crystal  space group  theory  remark  result
Ni2RuIr2  Immm  DFT (r2SCAN)  -  volume per atom 12.8 Å^3/atom
CuFeRh4Se8  F-43m  DFT (r2SCAN)  -  elastic constant C11 146 GPa; elastic constant C12 70.1 GPa; elastic constant C44 37.9 GPa
Rb2Cu2Si8O19  P21/m  DFT (r2SCAN)  -  K/μ 1.23; longitudinal elastic wave velocity (v_l) 4.95 km/s; shear-wave speed c_s 3.09 km/s; Debye sound velocity v_D 3.41 km/s; Debye temperature θ_D 409 K; minimum lattice thermal conductivity 1.0 W/(m·K)
MnOAt2  C2/m  r2SCAN+U+rVV10  -  net magnetic moment μ 1.00 Bohr magnetons per atom
Li2CaNb2O7  Imm2  DFT (r2SCAN)  -  electron effective mass along the c axis 0.48 m_0; electron mass parallel to the a-axis 0.77 m_0
Mg2Pt3Ge  R-3m  DFT (r2SCAN)  -  unscreened plasma energy of the conduction electrons 4.19 eV; minimum unscreened plasma energy over polarizations 2.98 eV; lowest plasmon excitation energy 16.28 eV; negative of the ratio of the real to the imaginary part of the permittivity at 633 nm 0.23; opaque-surface solar absorptance α_sol 39 %; daylight transmission at 10 nm thickness 21 %
C11H17Br2N3Zn  P-1  r2SCAN+rVV10 shifted to the HSE06 gap  -  n(589 nm) at 37° from c 1.66; refractive index n at 9° from [100] (λ = 589 nm) 1.81; RI at 589 nm (vibration direction 32° from b) 1.91
CaScO(AsO4)  C2/c  DFT (r2SCAN)  -  c-axis hole effective mass 0.50 m_0; effective hole mass parallel to b 28 m_0
Pd3Ag2Zn  Cmmm  DFT (r2SCAN)  -  calculated VBM–CBM gap 0.00 eV
MnRh5S  P4/mmm  DFT (r2SCAN)  -  imaginary part of the interband dielectric function at 0.5 eV 102; imaginary part of the interband dielectric function at 0.75 eV 75; imaginary part of the interband dielectric function at 1 eV 59; imaginary part of the interband dielectric function at 1.25 eV 47; imaginary part of the interband dielectric function at 1.5 eV 35; imaginary part of the interband dielectric function at 2 eV 22
Sr3Pd8In  R3m  DFT (r2SCAN)  -  Pd–Pd nearest-neighbor distance 2.71 Å; d_NN(Sr–Pd) 3.12 Å; d_NN(Pd–In) 3.13 Å
Y2Ni3Ru  R-3m  DFT (r2SCAN)  metallic, and in good metals electrons carry most of the heat  K/μ 2.96; longitudinal elastic wave velocity (v_l) 5.04 km/s; shear-wave speed c_s 2.43 km/s; Debye sound velocity v_D 2.73 km/s; Debye temperature θ_D 325 K; minimum lattice thermal conductivity 0.88 W/(m·K)
NaIrAsO6  P-31c  hybrid DFT (HSE06)  -  calculated E_g^dir 1.66 eV
Y3HgCd3Ga2  P-62m  DFT (r2SCAN)  -  imaginary part of the interband dielectric function at 3 eV 12; imaginary part of the interband dielectric function at 5 eV 7.3
LaNi4Sn6  Fmm2  DFT (r2SCAN)  -  unscreened plasma energy of the conduction electrons 3.28 eV; minimum unscreened plasma energy over polarizations 3.02 eV; lowest plasmon excitation energy 14.15 eV; opaque-surface solar absorptance α_sol 41 %; daylight transmission at 10 nm thickness 22 %; hyperbolic window width 0.00 eV
ScZrIr6  P4/mmm  DFT (r2SCAN)  -  average Bader charge of Sc 1.64 e; average Bader charge of Zr 1.85 e; average Bader charge of Ir -0.58 e